DFT results

Crystal & Symmetry & Functional & Remark & Result & observed \\
\hline
PuNi5 & P6/mmm, #191 & r²SCAN & - & maximum local moment m_max 4.63 Bohr magnetons; magnetisation μ0M 0.43 T; magnitude of the spin polarisation of the Fermi-level density of states 65 %; FM stabilisation energy against the most favourable competing order 18 meV per magnetic atom & - \\
EuZnAsF & P4/nmm, #129 & r²SCAN & - & maximum local moment m_max 6.72 Bohr magnetons; magnetisation μ0M 0.00 T; FM stabilisation energy against the most favourable competing order -1 meV per magnetic atom & - \\
AuTiS2 & P-6m2 & GGA-PBE & - & maximum local moment m_max 0.57 Bohr magnetons; magnetisation μ0M 0.00 T; magnitude of the spin polarisation of the Fermi-level density of states 0.0 %; FM stabilisation energy against the most favourable competing order -16 meV per magnetic atom & - \\
TiCoGe & Pnma, #62 & r²SCAN & - & maximum local moment m_max 0.91 Bohr magnetons; magnetisation μ0M 0.24 T; magnitude of the spin polarisation of the Fermi-level density of states 7 %; FM stabilisation energy against the most favourable competing order 6 meV per magnetic atom & - \\
PuPd2Si2 & I4/mmm, #139 & r²SCAN & - & maximum local moment m_max 4.90 Bohr magnetons; magnetisation μ0M 0.00 T; magnitude of the spin polarisation of the Fermi-level density of states 0.0 %; FM stabilisation energy against the most favourable competing order -30 meV per magnetic atom & - \\
La3Hf5Be12 & R-3m & r²SCAN & - & maximum local moment m_max 0.26 Bohr magnetons; magnetisation μ0M 0.02 T; magnitude of the spin polarisation of the Fermi-level density of states 3 %; FM stabilisation energy against the most favourable competing order 39 meV per magnetic atom & - \\
MgCo6P4 & P-6m2, #187 & r²SCAN & the magnetic order is undecided & maximum local moment m_max 0.49 Bohr magnetons; magnetisation μ0M 0.19 T; magnitude of the spin polarisation of the Fermi-level density of states 27 %; FM stabilisation energy against the most favourable competing order 3 meV per magnetic atom & - \\
NpAu2Pb & Fm-3m & r²SCAN & - & maximum local moment m_max 3.73 Bohr magnetons; magnetisation μ0M 0.49 T; magnitude of the spin polarisation of the Fermi-level density of states 6 %; FM stabilisation energy against the most favourable competing order 300 meV per magnetic atom & - \\
NaSr2GdO4 & Cmmm, #65 & r²SCAN & - & maximum local moment m_max 6.86 Bohr magnetons; magnetisation μ0M 0.00 T; FM stabilisation energy against the most favourable competing order -2 meV per magnetic atom & - \\
NbAsSeS & R-3m & r²SCAN & the magnetic order is undecided & maximum local moment m_max 0.46 Bohr magnetons; magnetisation μ0M 0.10 T; magnitude of the spin polarisation of the Fermi-level density of states 68 %; FM stabilisation energy against the most favourable competing order 0.0 meV per magnetic atom & - \\
PrRhGe & P4/nmm, #129 & r²SCAN & 4f moments left out & maximum local moment m_max 0.07 Bohr magnetons; magnetisation μ0M 0.04 T; magnitude of the spin polarisation of the Fermi-level density of states 46 %; FM stabilisation energy against the most favourable competing order 13 meV per magnetic atom & - \\
BaEuF4 & R-3m, #166 & r²SCAN & the magnetic order is undecided & maximum local moment m_max 6.78 Bohr magnetons; magnetisation μ0M 0.75 T; FM stabilisation energy against the most favourable competing order 0.0 meV per magnetic atom & - \\
ZrTi2Ge & Cmcm, #63 & r²SCAN & - & maximum local moment m_max 0.62 Bohr magnetons; magnetisation μ0M 0.00 T; magnitude of the spin polarisation of the Fermi-level density of states 0.0 %; FM stabilisation energy against the most favourable competing order -13 meV per magnetic atom & - \\
rock-salt EuO & - & r²SCAN & - & maximum local moment m_max 6.65 Bohr magnetons; magnetisation μ0M 2.53 T; magnitude of the spin polarisation of the Fermi-level density of states 84 %; FM stabilisation energy against the most favourable competing order 43 meV per magnetic atom & ordered moment 6.9 μB (rock salt, for Eu), saturation magnetisation 2.413 T (low temperature) \\
EuOs2P2 & I4/mmm, #139 & r²SCAN & - & maximum local moment m_max 6.79 Bohr magnetons; magnetisation μ0M 0.90 T; magnitude of the spin polarisation of the Fermi-level density of states 35 %; FM stabilisation energy against the most favourable competing order 10 meV per magnetic atom & - \\
K6Gd4O9 & C2/m & r²SCAN & - & maximum local moment m_max 6.86 Bohr magnetons; magnetisation μ0M 0.00 T; FM stabilisation energy against the most favourable competing order -3 meV per magnetic atom & - \\